{"formula": "HfZrO4", "sg": "Pc", "case": "Sc on Hf's site next to a vacancy of O, an ordered alloy", "xc": "HSE06 hybrid DFT", "(2+/+) charge transition level above the VBM [eV]": 0.42, "(2+/+) charge transition level below the CBM [eV]": 5.16, "(+/0) charge transition level above the VBM [eV]": 4.07, "donor ionization energy (+/0) [eV]": 1.51, "acceptor ionization energy (0/−) [eV]": 4.27, "(0/−) charge transition level below the CBM [eV]": 1.31}
{"formula": "FePS", "sg": "P21/c", "case": "P vacancy", "xc": "r2SCAN with HSE06 band edges", "remark": "further charges may be stable", "PL band width W(300 K) for hole capture by the -1 state [eV]": 0.21}
{"formula": "Zr2Ga", "sg": "I4/mcm", "case": "(110) surface, ending in Zr over 2 Ga", "xc": "r2SCAN meta-GGA", "work function Φ [eV]": 3.33}
{"formula": "θ-Al2O3", "case": "Mg_Al–V_Al complex", "xc": "HSE06 hybrid DFT", "remark": "Mg_Al–v_Al(+2) can rearrange into a lower defect; the host may rearrange around Mg_Al–v_Al(+2); Mg_Al–v_Al can rearrange into a lower defect", "defect magnetic moment μ in the q = +2 state [Bohr magnetons]": 2}
{"formula": "PdNiP", "sg": "P-62m", "case": "(10-10) face, outermost layer Pd, subsurface P", "xc": "r2SCAN meta-GGA", "outward shift δz of outer Pd atoms with respect to mid-slab [Å]": -0.16}
{"formula": "GeSb2Se4", "sg": "R-3m", "case": "V_Se defect, 6c site at fractional coordinates (0, 0, 0.13), growth optimized for forming this defect", "xc": "r2SCAN+rVV10 with HSE06 band edges", "remark": "further charges may be stable", "E_f(q = +2, E_F = E_VBM) [eV]": 0.23, "E_f(q = 0, E_F = E_VBM) [eV]": 0.73}
{"formula": "chalcopyrite Ga2AsP", "case": "P_Ga defect", "xc": "r2SCAN with HSE06 band edges", "zero-phonon transition energy for electron capture by the q = +1 defect [eV]": 1.07, "E_rel (e⁻ capture at q = +1) [eV]": 0.36, "⟨ħω⟩ (e⁻ capture, initial q = +1) [meV]": 24, "classical energy barrier to non-radiative electron capture by the defect in charge state +1 [eV]": 0.35, "photoluminescence peak energy for radiative recombination of a conduction-band electron with the defect in charge state +1 [eV]": 0.71, "luminescence band width at 300 K for capture of an electron by the defect with charge +1 [eV]": 0.33}
{"formula": "Pb0.733Ru0.267Te", "sg": "Fm-3m", "case": "chemically disordered alloy", "xc": "r2SCAN+rVV10", "remark": "The cell didn't keep the structure that is given, since its atoms moved up to 1.6 Å from their sites and it was strained by 4%, so its values are those of a distorted form", "mixing energy [meV/atom]": 55.6, "alloy interaction parameter [eV per shared site]": 0.569, "mass per unit volume [g/cm³]": 8.49, "volume in excess of the Vegard's law prediction [%]": 0.9}
{"formula": "Ge3Si13", "sg": "P1", "case": "V_Ge defect, 1a site (0.5, 0.82, 0.06), most favorable growth conditions for the defect", "xc": "r2SCAN with HSE06 band edges", "remark": "further charges may be stable", "E_f(q = 0, E_F = E_VBM) [eV]": 3.68, "E_f(q = -1, E_F = E_VBM) [eV]": 4.41, "E_f(q = -2, E_F = E_VBM) [eV]": 5.52, "E_f(q = -3, E_F = E_VBM) [eV]": 7.09}
{"formula": "NdBa2SbO6", "sg": "R-3", "case": "W_Sb defect", "xc": "r2SCAN with HSE06 band edges", "remark": "further charges may be stable", "zero-phonon energy for hole capture at a centre of charge 0 [eV]": 4.11, "Franck–Condon relaxation energy on hole trapping by the 0 charge state [eV]": 0.88, "mean phonon energy ħω for hole capture at q = 0 [meV]": 87, "lower bound on the Huang–Rhys factor S for hole capture in charge state 0": 10.1, "classical barrier ΔE_b for non-radiative hole capture in the 0 charge state [eV]": 2.98, "PL peak position for radiative hole capture by the 0 charge state [eV]": 3.24}
{"formula": "Bi4Au3Sm3", "sg": "I-43d", "case": "Au_i defect, at the defect's most favorable μ limit", "xc": "r2SCAN+rVV10 with HSE06 band edges", "E_form (E_F at midgap) [eV]": 0.61}
{"formula": "InAsSe", "sg": "Pnma", "xc": "r2SCAN+rVV10", "monolayer thickness between outermost atomic centers [Å]": 3.49, "d_interlayer (bulk) [Å]": 5.50, "shortest interatomic distance between layers [Å]": 3.58}
{"formula": "BiTlS2", "sg": "R-3m", "case": "Pb_Bi defect, at the defect's most favorable μ limit", "xc": "r2SCAN+rVV10 with HSE06 band edges", "E_form (E_F at midgap) [eV]": -0.13}
{"formula": "Sr2.667Ca0.333SiO", "sg": "Pnma", "case": "chemically disordered alloy", "xc": "HSE06 hybrid DFT", "theoretical energy gap [eV]": 0.67}
{"formula": "V2CaO4", "sg": "C222_1", "case": "(130) face, outermost layer CaO, subsurface 2 O, from the bulk band edges", "xc": "r2SCAN+U", "conduction band minimum below the vacuum level [eV]": 1.90}
{"formula": "CdMg5O6", "sg": "C2/m", "case": "Li_Cd defect", "xc": "r2SCAN with HSE06 band edges", "remark": "further charges may be stable", "luminescence band width at 300 K for capture of an electron by the defect with charge 0 [eV]": 0.72}